{"formula": "cesium rubidium chloride (CsRbCl)", "sg": "No. 160", "xc": "r²SCAN+rVV10", "net magnetic moment [μB per atom]": 0.00}
{"formula": "terbium platinum germanide (TbPt3Ge4)", "sg": "No. 166", "xc": "r2SCAN", "remark": "4f moments left out", "net magnetic moment [μB per atom]": 0.00}
{"formula": "intermetallic VCo2Pt2", "sg": "No. 139", "xc": "r2SCAN", "remark": "the magnetic order is undecided", "net magnetic moment [μB per atom]": 0.00}
{"formula": "scandium hafnium copper phosphide (Sc2Hf2CuP4)", "sg": "No. 187", "xc": "r2SCAN", "net magnetic moment [μB per atom]": 0.00}
{"formula": "intermetallic Hf3Ta2Ir3", "sg": "No. 99", "xc": "r2SCAN", "net magnetic moment [μB per atom]": 0.00}
{"formula": "VO2F", "sg": "P21/c", "xc": "r²SCAN+rVV10", "net magnetic moment [μB per atom]": 0.00}
{"formula": "CdFe2S4", "sg": "Pc", "xc": "r2SCAN", "net magnetic moment [μB per atom]": 0.00}
{"formula": "cesium iridium selenide (CsIrSe2)", "sg": "No. 164", "xc": "r2SCAN", "net magnetic moment [μB per atom]": 0.00}
{"formula": "copper vanadium oxide (Cu5V2O10)", "sg": "No. 12", "xc": "r2SCAN", "net magnetic moment [μB per atom]": 0.00}
{"formula": "Bi1 I1 La4 O4", "sg": "No. 59", "xc": "r²SCAN+rVV10", "net magnetic moment [μB per atom]": 0.00}
{"formula": "barium titanium iron arsenide (BaTiFeAs2)", "sg": "No. 156", "xc": "r2SCAN", "remark": "the magnetic order is undecided", "net magnetic moment [μB per atom]": 0.41}
{"formula": "mercury tin sulfide (Hg2SnS4)", "sg": "No. 82", "xc": "r²SCAN+rVV10", "net magnetic moment [μB per atom]": 0.00}
{"formula": "aluminum ruthenium oxide (AlRuO4)", "sg": "No. 109", "xc": "r2SCAN", "net magnetic moment [μB per atom]": 0.00}
{"formula": "TbOsGa3", "sg": "Pm-3m", "xc": "PBE", "remark": "4f moments left out", "net magnetic moment [μB per atom]": 0.00}
{"formula": "N3 P1 Si1", "sg": "No. 9", "xc": "HSE06", "net magnetic moment [μB per atom]": 0.00}
{"formula": "FeTi2O5", "sg": "Cmcm", "xc": "PBE", "net magnetic moment [μB per atom]": 0.00}
{"formula": "Cl6 Cu1 K2 Sb1", "sg": "No. 225", "xc": "r²SCAN+rVV10", "net magnetic moment [μB per atom]": 0.00}
{"formula": "Y7ScO12", "sg": "I212121", "xc": "r2SCAN", "net magnetic moment [μB per atom]": 0.00}
{"formula": "BaTaSe3", "sg": "P63/mmc", "xc": "HSEsol", "net magnetic moment [μB per atom]": 0.00}
{"formula": "K2HgSe2", "sg": "Ibam", "xc": "r²SCAN+rVV10", "net magnetic moment [μB per atom]": 0.00}
{"formula": "tantalum molybdenum nickel selenide (Ta4Mo4NiSe)", "sg": "No. 129", "xc": "r²SCAN+rVV10", "net magnetic moment [μB per atom]": 0.00}
{"formula": "rubidium nickel platinum oxide (Rb3Ni3PtO8)", "sg": "No. 167", "xc": "r²SCAN+U", "remark": "the magnetic order is undecided", "net magnetic moment [μB per atom]": 0.20}
{"formula": "cesium gallium fluoride (CsGaF4)", "sg": "No. 88", "xc": "r2SCAN", "net magnetic moment [μB per atom]": 0.00}
{"formula": "beryllium sulfate", "sg": "No. 20", "xc": "PBE", "net magnetic moment [μB per atom]": 0.00}